Simulation summary

Crystal	Symmetry	experiment	Method	Remark	Formation enthalpy [eV per atom]
BaGa2	Fd-3m	-	SevenNet-0 (machine-learned potential)	-	-0.4
Ag$_2$Al intermetallic	P$\bar{6}$2m	-	DFT-HSE06	-	-0.1
CoMoCu intermetallic	P4/nmm	-	TM	doubtful: the cell isn't fully relaxed	0.2
lutetium tantalum oxide (LuTaO$_4$)	Cmc2$_1$	-	MACE-MPA-0+D3(BJ) (machine-learned potential)	-	-3.4
Hf2N2Se	P-3m1	-	DFT-r2SCAN	-	-1.9
Ca2Al3SnGe4	Cm	-	DFT (LDA)	doubtful: it includes the strain energy of another functional's geometry	-0.4
CaCsFH$_2$	P4/mmm	-	RPA@r2SCAN	-	-1.6
C$_2$GaGeV$_4$	P$\bar{6}$m2	-	RPA@r2SCAN	-	-0.5
MoO$_2$Rb$_2$S$_2$	C2/c	-	DFT-PBEsol	-	-1.6
yttrium scandium indium nitride (Y$_3$Sc$_2$InN$_6$)	C2/m	-	optB86b-vdW	doubtful: it includes the strain energy of another functional's geometry	-1.6
Mn$_3$Al$_2$Sn intermetallic	P$\bar{3}$m1	-	optB88-vdW	doubtful: it includes the strain energy of another functional's geometry	0.1
CdP2	P63/mmc	-	DFT (LDA)	doubtful: it relaxed to a cell whose proportions differ from the given one's by over 8%	0.1
Ca2PdGe	Amm2	-	DFT-r2SCAN	-	-0.7
silver indium selenide (AgInSe$_2$)	R$\bar{3}$m	AgInSe2 (I-42d): formation enthalpy = -241.8 kJ/mol	DFT (LDA)	-	-0.3
Rb2NaZnF6	Fm-3m	-	PET-MAD-S 1.6 (machine-learned potential)	-	-2.7
zirconium titanium antimonide (ZrTiSb)	P4/nmm	-	r2SCAN+D3(BJ)-ATM	-	-0.8